According to DFT-r2SCAN, an O atom (neighbours Ga at 1.85 Å (which has 4 O), Zn at 2.23 Å (5 O), In at 2.23 Å (3 O), In at 2.25 Å (5 O); 4.51 Å from the defect) at an O vacancy holding one H (charge 0; as H on metal; the missing O was bonded to 1 In and 3 Zn; nearest metals Zn at 1.9 Å, Zn at 2.1 Å, Zn at 2.3 Å, In at 2.5 Å and Ga at 3.7 Å) in amorphous InGaZnO4 (cooled at 270 K/ps) (remark: a learned potential made the glass; the structure isn't a minimum in HSE06; this form is never the stable one in HSE06) has a net s spin on the atom (in its PAW sphere) of 0.011 electrons and a net p spin on the atom (in its PAW sphere) of 0.075 electrons.
At the DFT-r2SCAN level, an O atom (neighbours Ga at 1.81 Å (which has 4 O), Ga at 1.82 Å (3 O); 3.04 Å from the defect) at an O vacancy with one H 3.6 Å away (charge 0; as H on metal; the missing O was bonded to 1 Ga and 3 Zn; the metals nearest to the vacant site are Zn at 1.4 Å, Ga at 1.8 Å, Ga at 3.2 Å, Zn at 3.4 Å and Ga at 3.6 Å) in amorphous In-Ga-Zn oxide (In:Ga:Zn = 1:3:2) (remark: a learned potential made the glass; this form is never the stable one in HSE06) shows a net s spin on the atom (in its PAW sphere) of 0.002 electrons and a net p spin on the atom (in its PAW sphere) of 0.050 electrons.
At the DFT-r2SCAN level, an In atom (neighbours O at 2.07, 2.08, 2.10 and 2.13 Å; nearest metal Zn at 3.12 Å; 2.37 Å from the defect) at an O vacancy with one H 2.4 Å away (charge 0; as H on metal; the missing O was bonded to 2 In and 1 Zn; the metals nearest to the vacant site are In at 1.8 Å, Zn at 1.8 Å, In at 2.4 Å, In at 3.1 Å and Zn at 3.7 Å) in a-InZnO (In:Zn = 1:2) (remark: a learned potential made the glass; this form is never the stable one in HSE06) shows a net s spin on the atom (in its PAW sphere) of 0.002 electrons, a net p spin on the atom (in its PAW sphere) of 0.001 electrons and a net d spin on the atom (in its PAW sphere) of 0.001 electrons.
According to LAK on r2SCAN geometries, a Ga atom (neighbours O at 1.84, 1.84 and 1.86 Å; H at 1.56 Å; nearest metal Ga at 3.04 Å; 1.56 Å from the defect) at an O vacancy holding one H (charge 0; as H on metal; the missing O was bonded to 4 Ga; nearest metals Ga at 1.7 Å, Ga at 2.2 Å, Ga at 2.2 Å, Ga at 2.3 Å and Ga at 3.4 Å) in non-crystalline Ga$_{2}$O$_{3}$ (remark: a learned potential made the glass; this form is never the stable one in HSE06) has a net s spin on the atom (in its PAW sphere) of 0.008 electrons, a net p spin on the atom (in its PAW sphere) of 0.010 electrons and a net d spin on the atom (in its PAW sphere) of 0.003 electrons.